Calculated properties

Na2SnS3 (C2/m); r2SCAN meta-GGA; formation energy -1.0 eV/atom
KTlFe2O4 (R-3); r2SCAN meta-GGA; formation energy -1.6 eV/atom
LiCaF3 (Cmcm); r2SCAN+rVV10; formation energy -3.8 eV/atom
RbMnCoAs2 (P4/mmm); r2SCAN meta-GGA; formation energy -0.5 eV/atom
MgBe2BP2O8(PO4) (I-4); HSE06 hybrid DFT; formation energy -2.5 eV/atom
GeAs2Te4 (C2/m); vdW-DF3-opt2; formation energy 0.0 eV/atom
CrTe2 (chromium ditelluride) (Fd-3m); r2SCAN meta-GGA; formation energy -0.3 eV/atom
SbSCl7 (P-1); r2SCAN+D4; formation energy -0.6 eV/atom